| crystal | space group | case | method | remark | surface energy [J/m2] |
|---|---|---|---|---|---|
| orthorhombic CaMg₂Cu₂ (110) surface | Cmc2₁ | 8.1 Å film | PET-OMAD-S (machine-learned potential) | - | 0.92 |
| tetragonal RhPt₂Al₃ (110) surface | P4/mmm | 4.1 Å film | optB88-vdW | doubtful: it includes the strain energy of another functional's geometry | 1.70 |
| rhombohedral Rh₂AgSn₄ (10-11) surface | R-3m | 10.9 Å film | DFT-HSE06 | doubtful: it includes the strain energy of another functional's geometry | 0.92 |
| RuTlF6 | R-3m | (11-20) surface, 3.9 Å film | DFT-HSE06 | - | 0.07 |
| BaNiGe2 | R-3m | (11-20) surface, 6.1 Å film | PET-OMat-S (machine-learned potential) | - | 0.60 |
| tetragonal Ta₅W₄Pt (110) surface | P4/mmm | 6.9 Å film | SG4 | doubtful: it includes the strain energy of another functional's geometry | 3.09 |
| cubic Ni₃Sb (111) surface | Pm-3m | 4.2 Å film | DFT-r2SCAN | - | 1.22 |
| rhombohedral Cr₂RhN (11-20) surface | R3m | 6.7 Å film | DFT-PBEsol | doubtful | 2.86 |
| rhombohedral trihafnium tetranitride (10-11) surface | R-3m | 14.6 Å film | DFT-r2SCAN | - | 1.03 |
| rhombohedral RuCo₃Ni₃ (11-20) surface | R3m | 6.3 Å film | DFT-PBEsol | - | 2.74 |
| hexagonal Rb₂NaAs (11-20) surface | P6₃/mmc | 10.8 Å film | MACE-MPA-0 (machine-learned potential) | - | 0.23 |
| SnSe | I4/mmm | (110) surface, 12.1 Å film | PET-OMat-S (machine-learned potential) | - | 0.11 |
| tetragonal TaGeSb (100) surface | P4/nmm | 9.3 Å film | r²SCAN+SOC | doubtful: it includes the strain energy of another functional's geometry | 1.52 |
| TaRh3 | P63/mmc | (0001) surface, 6.6 Å film | r²SCAN+D3(BJ) | - | 3.14 |
| orthorhombic RuIr₅ (100) surface | Cmmm | 5.7 Å film | DFT-HSE06 | doubtful: it includes the strain energy of another functional's geometry | 3.48 |
| Cu2CoBr4 | I-42m | (101) surface, 9.9 Å film | MACE-MPA-0 (machine-learned potential) | - | 0.05 |